- GeSi₃ (Cm), -3% biaxial strain in the (001) plane: DFT (PBEsol) maximum first-shell bond length around silicon 2.400 Å, strain along the (001) plane normal 1.452 %
- Li₃OCl (Pm-3m): PET-OMAD-S (machine-learned potential) volume 11.3 Å³ per atom
- HfWN2 (P-6m2): DFT (PBE) formation energy -0.89 eV/atom
- Pd₂Ge (P6₃/mmc): DFT (PBE) formation energy -0.39 eV/atom